Computed values

vdW-DF3-opt2 gives N₆NbTa₅ (Imm2) an average DOS within approximately ±0.4 eV of the Fermi level of 0.130 states/eV per atom.
r²SCAN+D3(BJ) gives Hf4AsPTe4 (C2/m) an average DOS within approximately ±0.4 eV of the Fermi level of 0.308 states/eV per atom, a maximum zone-centre phonon frequency ω_max of the modelled cell of 346.4 cm^-1 and an E_mix (ref. Hf₂PTe₂ and Hf₂AsTe₂, both R3̄m) of 0.753 meV/atom.
PBEsol+SOC predicts that Fe4RuIrAl6 (I4/mmm) has an average DOS within approximately ±0.4 eV of the Fermi level of 0.877 states/eV per atom, a largest atomic spin magnetic moment of 0.793 μB and a largest absolute orbital contribution to an atom's magnetic moment of 0.047 μB.
MS2 predicts that MoNi₁₀V (P1̄) has an average DOS within approximately ±0.4 eV of the Fermi level of 1.061 states/eV per atom.